Ga3AlNBi3 in Pmm2
functional: DFT-PBEsol
volume: 24.8 Å³ per atom